HSE06 on r2SCAN geometries gives an O atom (bonded to 1 In, 1 Ga and 1 Zn; to 2 In, 1 Ga and 1 Zn without the defect; 2.90 Å from the defect) at interstitial H (charge -1; as H on metal; nearest metals Zn at 1.7 Å, In at 1.9 Å, In at 2.2 Å, In at 2.8 Å and In at 3.2 Å) in amorphous 3:1:2 indium-gallium-zinc oxide (remark: such values missed their lab check; a learned potential made the glass; usually not the lowest form at this charge) a quadrupole coupling C_Q of ¹⁷O of 2.85 MHz.

r2SCAN on r2SCAN+rVV10 geometries gives a free-standing (001) film of 6 cation layers cut from θ (C2/m) Al2O3 (indexed on a 11.8 × 2.9 × 5.6 Å cell, 2×1 cell, with 2 H2O taken up on each face per 34 Å² cell) (remark: the same calculation in r2SCAN+rVV10 missed its lab check) an energy change from the bare film (per H2O taken up, negative if favorable) of -2.473 eV.

transition-state theory on HSE06-D3(BJ)//r2SCAN+rVV10 predicts that the etch step (*Ge)SiF3 → *GeF + SiF2(g) (SiF2 leaving) on H-covered Ge(111) with one adatom bound to each topmost Ge (1.25 nm² cell) (remark: r2SCAN+rVV10 missed its lab check on barriers; the products lie above the transition state; the saddle may be that of another motion) has a log10 of the rate constant of crossing the barrier in s⁻¹ (25 °C) of -32.9, a log10 of the rate constant of crossing the barrier in s⁻¹ (250 °C) of -12.6 and a log10 of the rate constant of crossing the barrier in s⁻¹ (600 °C) of -1.8.

hybrid DFT (HSE06) predicts that Si replacing C near the interface between nitrided SiO2 and the 4H-SiC(11-20) substrate (6.8 Å into the 4H-SiC from interface 2, at a site bonded to 4 Si) (remark: one site in one model; this method missed its lab check) has an isotropic Si-29 hyperfine coupling of the atom with the most spin (charge state +2) of 0.2 MHz.

rev-vdW-DF2 predicts that an ordered monolayer of the alcohol C8H18O (R-OH → RO* + H*, R = octyl, H* on a surface anion) on uncoated RuO2(110) substrate (2.55 molecules per nm², 1 per cell) (remark: this kind of calculation missed its lab check; r2SCAN+rVV10's magnetism here may be an artefact; such changes were mostly too negative; without spin, though the layer may be magnetic) has a change in work function on coating of -0.93 eV.

ωB97M-V/SMD//B3LYP-D4 gives the first intermediate in the aqueous cleavage of the Si-O bond of SiF3-OAl(OH)2(H2O) (a cluster model of a silicate of Al) by HF (3 further explicit waters, etchant at 1 mol/L, associative path; at this point: adduct) a Si-O Wiberg bond order (bond to the leaving group) of 0.82, an intrinsic atomic orbital charge on the central Si of 2.02 e and an intrinsic atomic orbital charge on the leaving O of -1.09 e.

DFT (r2SCAN) gives the Cl_Mo + H_i defect complex in Mo (No. 229) (108-site supercell, 2.20 Å apart, sharing no host neighbours, H beside 3 Mo) a change in the relaxation volume on pairing of 0.4 Å³, a largest displacement of a host atom of 0.09 Å, a Bader charge of Cl of -0.79 e, a shortest Cl-Mo distance of 2.42 Å, a displacement of Cl off the lattice site of 0.69 Å and a Bader charge of H of -0.43 e.

HSE06 on r2SCAN geometries predicts that an O atom (bonded to 3 In and 1 Zn at 2.00 to 2.55 Å) in In-Zn-O in the amorphous phase (In:Zn at. ratio 2:1) (defect-free, quenched sample 7) (remark: such values missed their lab check; a learned potential made the glass) has a quadrupole coupling C_Q of ¹⁷O of 2.87 MHz.

rev-vdW-DF2 predicts that Ru(dmbd)(CO)3* → Ru(CO)3* + dmbd* on Ru(0001) with 3.8 CO nm⁻² preadsorbed (1.59 nm² cell, dmbd: 2,3-dimethylbutadiene) (remark: this method missed its lab check on clean surfaces' barriers; the barrier may be far too high, as the top wasn't joined to the reactant; no saddle, as the path falls straight to the products) has an energy of the proposed path's top relative to the gas-phase reactant of -3.21 eV.

DFT (r2SCAN) predicts that an O atom (bonded to 1 In, 2 Ga and 1 Zn; 3.20 Å from the defect) at an O vacancy holding one H (charge -1; as H on metal; the missing O was bonded to 1 In, 1 Ga and 1 Zn; nearest metals Ga at 1.7 Å, Zn at 1.7 Å, In at 2.4 Å, Ga at 2.6 Å and In at 2.9 Å) in InGaZnO4 with an amorphous structure (remark: not checked against measurements; a learned potential made the glass; it may ionize in a larger cell; metals trap two of the electrons, and in HSE06 such forms are almost never as stable as charge +1; without the cell's charged background, about 0.2 eV higher per unit of positive charge; with the core hole its sign may differ) has an initial-state O 1s binding-energy shift (relative to its element's mean in the defect-free film) of -0.35 eV and an initial-state O 1s binding-energy shift (relative to the same atom without the defect) of -0.29 eV.

r2SCAN on HSE06 geometries predicts that the Nb-Y pair (NbHf–YHf) in monoclinic HfO2 (charge +1, spin 1/2, about C1 symmetry, nucleus: Y with 7 O at 2.16 to 2.37 Å, part of the defect, 2.37 Å from the atom with the most spin) (remark: the isotropic part lacks core polarization) has an isotropic ⁸⁹Y hyperfine coupling a of 2.90 MHz and an axial ⁸⁹Y hyperfine coupling b (A∥ = a + 2b) of -0.09 MHz.

DD-r2SCAN predicts that the B-C pair (BSi–CN) in β-Si3N4 (on the N site with 3 Si neighbours at a mean 1.73 Å, net spin 0 μB at charge 0 and 1 μB at charge -1) has a mass-weighted displacement ΔQ between the charge states (0/-1) of 3.18 amu^½ Å and a largest displacement of an atom between the charge states (0/-1) of 0.53 Å.

HSE06 band edges on the r2SCAN+rVV10 line-up predicts that a short-circuited TiN(111)/AlN(0001)/TiN(111) capacitor with a wurtzite film and Ti-terminated electrodes (8 cation planes thick, rock-salt TiN strained to fit the film, abrupt single-domain model, with 1/3 N removed for each outermost cation at its top interface, polarized away from the top interface) (remark: this method missed its lab check) has an electron barrier (interface that the polarization points away from) of 1.30 eV, an electron barrier (interface that the polarization points toward) of 2.58 eV, a hole barrier (interface that the polarization points away from) of 4.40 eV and a hole barrier (interface that the polarization points toward) of 3.13 eV.

rev-vdW-DF2 gives the reaction W((CH3)3CN)2(N(CH3)2)2(g) → W(s) + 2 CH3C(CH2)CH3(g) + 2 CH3NCH2(g) + 2 H2(g) + N2(g) (remark: this method missed its lab check, putting depositions too far uphill) an electronic reaction energy of 4.38 eV, a reaction free energy with each gas at 1 bar (200 °C) of -0.66 eV, a reaction free energy with each gas at 1 bar (300 °C) of -1.54 eV and a reaction free energy with each gas at 1 bar (400 °C) of -2.44 eV.

ωB97X-D3(BJ) gives the transition state of the gas-phase protolysis Ni(EtCp)2 + HI → Ni(EtCp)I + EtCpH (triplet path; EtCpH: 1-ethylcyclopentadiene) a magnitude of the imaginary frequency of 1028 cm-1, a total Hirshfeld charge on the first reactant's atoms of 0.30 e and a net spin population on the first reactant's atoms of 1.95.

r2SCAN+rVV10 gives a C atom (bonded to 2 H, C and Ga; one of 3 alike) of intact adsorbed GaEt3 on pristine (101) facet of anatase TiO2 (coverage 0.86 per nm²) a bond length C-H of 1.09 Å, a bond length C-C of 1.53 Å, a bond length C-Ga of 1.98 Å and a height above the adsorbate-free surface's top heavy atom of 2.5 Å.

DFT-PBEsol gives the band of the bend of CH bonded to two C and Hf (the 3rd highest in wavenumber of 4 such; 6 modes per cell) at the reacting site after the step O-H* + Hf(MeCp)2Me(OMe) → O-Hf(MeCp)2Me* + MeOH on α-cristobalite SiO2(101) with 4.9 single silanols per nm² (1.6 nm² cell) (remark: such values missed their lab check in r2SCAN+rVV10; the product may have lower forms) a harmonic wavenumber (intensity-weighted mean) of 854 cm-1.

r2SCAN+rVV10//rev-vdW-DF2 predicts that Si3H8 adsorbed on the Cl-precovered (8.5 nm⁻²), Co/Si-terminated CoSi(100) surface (1.17 nm² cell) (remark: the same calculation in rev-vdW-DF2 missed its lab check on clean surfaces; the surface itself rearranges; it may split as it lands; an adsorbate has partly split; an adsorbed state may be short-lived; the slab's lower magnetic state isn't used; it binds differently on the clean surface) has a change in adsorption energy from the clean surface (positive if weaker) of 3.61 eV.

hybrid DFT (HSE06) gives Mg replacing B next to a vacant N site in a free-standing h-BN monolayer a most stable charge with Fermi level in mid gap of 0.00 e, a highest stable charge of 0.00 e and a lowest stable charge of -1 e.

rev-vdW-DF2 predicts that the cleavage reaction N2H4(a) → 2 NH2(a) on the NH-covered Ir(211) facet (9.1 NH per square nanometre) (1.09 nm² cell) (remark: this method missed its lab check on clean surfaces' barriers; the barrier may be too high, as the path starts above the reactants' lowest state; the saddle has no imaginary mode on a rigid slab; the layer rearranges into a higher form than its reference, and a lower one may exist; the barrier may be too low, as DFT didn't follow the whole path; any barrier to entering the layer is left out) has an energy of the transition state relative to the gas-phase reactant of -0.21 eV.

ωB97X-D3(BJ) gives an intermediate in the gas-phase ligand metathesis BBr3 + AlI3 → BBr2I + AlBrI2 (singlet, with both the old and the new bonds) an entropy at 298 K and 1 bar relative to the separated reactants of -165.3 J/(mol K) and a total Hirshfeld charge on the first reactant's atoms of -0.09 e.

r2SCAN+rVV10 on r2SCAN geometries gives one impact of a neutral 25 eV Ar atom on bare Si(100), with buckled dimers (p(2×2)) (incident along the normal, on a line that passes 1.31 Å from Si 0.7 Å below the top and 0.90 Å from Si 1.4 Å below the top, slab at 0 K) (remark: not checked against measurements; one trajectory, not a mean) a lasting energy change (of the relaxed slab and whatever left it, at rest, over the untouched slab and the free projectile) of 1.78 eV.

r2SCAN+rVV10 with PBEsol's Born charges and ε∞ gives anatase TiO2 with 3 Sb for Ti and 1 Li for Ti in 16 formula units (lowest arrangement found, stress-free, space group C2, the ideal anatase cell's axes a ≤ b, single domain at 0 K and fixed strain) (remark: this method missed its lab check) a mean static permittivity of 30.9, a static permittivity along a of 36.3, a static permittivity along b of 36.3 and a static permittivity along c of 20.0.

optB88-vdW//rev-vdW-DF2 gives CH3CH2CH2N(CH3)CH3(ads) → CH3CHCH2N(CH3)CH3(ads) + H(ads) on Al-terminated Ni2Al3(10-11) (remark: not checked against measurements) a reaction energy (each species adsorbed separately) of -0.73 eV.

DFT (r2SCAN) gives a Ga atom (bonded to 4 O; 2.85 Å from the defect) at interstitial H (charge +1; as a hydroxyl; nearest metals Zn at 2.4 Å, In at 2.5 Å, Zn at 2.5 Å, Ga at 2.6 Å and Zn at 2.7 Å) in amorphous 3:2:1 indium-gallium-zinc oxide (remark: such values missed their lab check; a learned potential made the glass) a quadrupole coupling C_Q of ⁷¹Ga of 10.8 MHz and a field-gradient asymmetry η of 0.80.

PBEsol ΔSCF on r2SCAN geometries gives the Zr-vacancy pair (ZrSc–VSc) in cubic Sc2O3 (No. 206) (charge -2, on the Sc site with 6 O at 2.12 Å and the Sc site with 6 O at 2.08 to 2.16 Å, atom: Zr with 6 O at 1.98 to 2.21 Å, part of the defect) (remark: such values missed their lab check, which had only other elements) a core-level Zr 3d binding-energy shift (relative to Zr on Sc's site at charge +1) of -0.92 eV.

r2SCAN+rVV10 predicts that vacancy-compensated Ba-doped Hf0.5Zr0.5O2 (monoclinic, P21/c) with 6.25% Ba on cation sites and 3.12% vacancies on O sites (clamped to the polar phase's (111) plane at +2% biaxial strain, in its own lowest orientation, one quasi-random Hf15Zr15Ba2O62 cell) (remark: not checked against measurements; the polar phase is strongly distorted) has an energy relative to the polar Pca21 film of -4.3 meV per formula unit.

r2SCAN+rVV10 gives the reaction P=O + H2 → P(H)-OH of one molecule with one P=O bond in borophosphosilicate glass with three B and two P to 14 Si (modelled as Si28B6P4O75) (at one 1.45 Å bond picked for a low product, with the attacked P bonded to 4 O, and the double bond's O to 1 P, before the molecule comes) (remark: the glass is a bond-switching model) a Bader charge of the attacked P of 3.74 e and a Bader charge of the double bond's O of -1.45 e.

PBEsol + transition-state theory with r2SCAN vibrations predicts that Si vacancy in MoSi2 (I4/mmm) (remark: the same calculation in r2SCAN missed its lab check on diffusion in compounds) has a log10 of the defect's own diffusion coefficient in cm²/s at 300 °C (in the basal plane) of -7.1.

r2SCAN+rVV10 predicts that a free-standing (100) film of 6 cation layers cut from body-centred tetragonal (P42/mnm) AlN (indexed on a 5.3 × 5.3 × 3.1 Å cell, 2×1 cell, with 2 HF taken up on each face per 33 Å² cell) (remark: not checked against measurements) has a mean bond length of F bound to 1 cation (at the surface) of 1.66 Å, a mean Bader charge of F bound to 1 cation (at the surface) of -0.86 e, a mean bond length of N bound to 4 cations (at the surface) of 1.88 Å, a mean Bader charge of N bound to 4 cations (at the surface) of -2.40 e, a mean bond length of NH bound to 3 cations (at the surface) of 1.90 Å and a mean Bader charge of NH bound to 3 cations (at the surface) of -1.60 e.

ωB97M-V/C-PCM//B3LYP-D4 predicts that the aqueous cleavage of the Si-O bond of Si(OH)3-OSO2OH (a cluster model of SiO2 in sulfuric acid) by water (helped by NH3) (3 further explicit waters, etchant at 1 mol/L, associative path) (remark: this method missed its lab check) has a Gibbs energy of the reactant complex relative to the separated reactants (25 °C) of -89.7 kJ/mol, a Gibbs energy of the first transition state relative to the separated reactants (Si-O forms, 25 °C) of -57.9 kJ/mol, a Gibbs energy of the intermediate relative to the separated reactants (adduct, 25 °C) of -67.0 kJ/mol, a Gibbs energy of the second transition state relative to the separated reactants (Si-O breaks, 25 °C) of -43.4 kJ/mol and a Gibbs energy of the product complex relative to the separated reactants (25 °C) of -91.7 kJ/mol.

hybrid DFT (HSE06) predicts that a Si dangling bond (backed by two Si and one Ge, a centre of the Pb family) with added O near the interface of SiO2 on fully strained Si0.75Ge0.25(001) (a_∥ = a_Si) (0.9 Å into the Si0.75Ge0.25 from interface 1) (remark: one site in one model; the passivant also bonds to other atoms; its rebonding leaves an atom further out short of a bond) has a net spin moment (charge state -1) of 0.00 μB, a length of the O atom's shortest bond, to Si (charge state -1) of 1.641 Å and an intrinsic atomic orbital (IAO) charge of the O atom (charge state -1) of -0.89 e.